We ran PET-OMAD-S (machine-learned potential) on tetragonal Al1 As3 Sb2 [I-4m2, no. 119] (remark: without LO-TO splitting) and found that its highest zone-center phonon frequency is 330 cm-1.

When rhombohedral Bi1 Ge1 Sb1 Te4 [R3m, no. 160] (-0.8% uniaxial strain along [1-100]) is calculated with LDA, the energy relative to the unstrained cell is 0.325 meV/atom and the uniaxial stress, positive in tension is -0.372 GPa.

When trigonal ordered HgSe0.75Te0.25 [P3m1, no. 156] is calculated with SevenNet-l3i5 (machine-learned potential), the lowest optical phonon at the zone centre (negative if imaginary) is 16.54 cm⁻¹.

When orthorhombic ordered Ge0.25Si0.75O2 [Immm, no. 71] is calculated with PBEsol, the calculated band gap is 3.36 eV.

When Pb3Ti2SnO9 [Cm] is calculated with MACE-MPA-0 (machine-learned potential), the lowest optical phonon at the zone centre (negative if imaginary) is 40.44 cm⁻¹.

When monoclinic Mg5 O6 Zn1 [C2/m, no. 12] (+1.2% biaxial strain in the (001) plane) is calculated with PBEsol (remark: doubtful), the hole mass (harmonic mean over directions) is 2.101 m_e.

We ran r2SCAN on monoclinic ordered W0.25Mo0.75N [C2/m, no. 12] (-1.5% uniaxial strain along [010]) and found that its longest distance from N to its first shell of neighbours is 2.221 Å and its mean transverse strain is 0.348 %.

We ran r2SCAN on MgZn4O5 [C2/m] (+1.5% uniaxial strain along [001]) (remark: doubtful) and found that its hole mass (harmonic mean over directions) is 0.898 m_e.

When trigonal ordered In0.25Al0.75N [P3m1, no. 156] (at 5 GPa) is calculated with GW (G0W0@PBE), the calculated smallest direct gap is 2.676 eV.

When orthorhombic tantalum(V) oxide [Cmmm, no. 65] (+2% uniaxial strain along [010]) is calculated with PBEsol (remark: without LO-TO splitting), the highest zone-center phonon frequency is 809 cm-1.

We ran LDA on rhombohedral ordered Al0.5Ga1.5O3 [R3, no. 146] (-1.5% biaxial strain in the (0001) plane) and found that its volume is 9.1 Å³/atom.

We ran r²SCAN+rVV10 on monoclinic Ge1 Hf3 O8 [C2, no. 5] (remark: doubtful) and found that its hole mass (harmonic mean over directions) is 1.940 m_e.

When cubic lanthanum mononitride [Fm-3m, no. 225] (on the lattice of InN) is calculated with LAK, the density of states at the Fermi level is 0.318 states/eV per atom and the mean Fermi velocity is 7.077 10⁵ m/s.

We ran PBEsol on Pb4Sn2Nb2O13 [Imm2] and found that its formation energy is -1.95 eV/atom.

When trigonal Cd1 Co4 Mg1 O6 [P3m1, no. 156] is calculated with PW91, the largest spin moment on one atom is 2.606 μB.

When trigonal Mo2 S1 Se2 Te1 [P3m1, no. 156] (-1.5% biaxial strain in the (0001) plane) is calculated with PBE+D3(BJ), the mean electron effective mass is 0.53 m_e.